Calculated properties

[RPA@r2SCAN] Ag1 Au1 Pd2 (P2/m): mixing enthalpy with respect to R-3m PdAg and R-3m PdAu = -7.351 meV per atom